| Compound | Space group | Method | Remark | Result |
|---|---|---|---|---|
| NiPd2Sn6 | P21/c | r²SCAN | - | mean Bader charge (Ni) -0.47 e; mean Bader charge (Pd) -0.69 e; mean Bader charge (Sn) 0.31 e |
| Sm3NiGaS7 | P63 | r²SCAN | 4f levels left out | computed least direct gap 1.71 eV |
| Sc5Cu4Au | P4/mmm | r²SCAN | - | resistivity times mean free path along worst axis 16.4 ×10⁻¹⁶ Ω m² |
| Sn(OH)Br | C2/m | r2SCAN+rVV10 | - | electrons per atom (filled shells, H 1s) 0.3; band centre from the valence band top (filled shells, H 1s) -7.25 eV; electrons per atom (filled shells, Br 4p) 5.4; band centre from the valence band top (filled shells, Br 4p) -2.14 eV |